{"formula": "ionization equilibrium [Hg(C2H3O2)(H2O)3]⁺ ⇌ H⁺ + [Hg(C2H3O2)(OH)(H2O)2] in aqueous media", "case": "ligand, in any protonation state: acetate", "xc": "ωB97M-V/SMD//B3LYP-D4 with no outer waters and a literature proton hydration energy", "remark": "this method missed its lab check; the method's mean absolute error on like measurements is 4.1 log units", "pKa value at 25 °C": -1.6, "standard Gibbs energy of reaction (ΔrG°) at 25 °C [kJ mol⁻¹]": -9.3}